First-principles data

According to r²SCAN+D3(BJ), Be2Zn4S2TeSe3 [C2] (remark: doubtful: it includes the strain energy of another functional's geometry) has an energy of mixing ΔE_mix (reference states: BeZn2SSe2 and BeZn2STe2, both in space group Imm2) of 8.252 meV per atom.
According to DFT (LDA), Zn2BeSTeSe [#5] (remark: doubtful: it includes the strain energy of another functional's geometry) has an energy of mixing ΔE_mix (reference states: BeZn2SSe2 and BeZn2STe2, both in space group Imm2) of 8.522 meV per atom.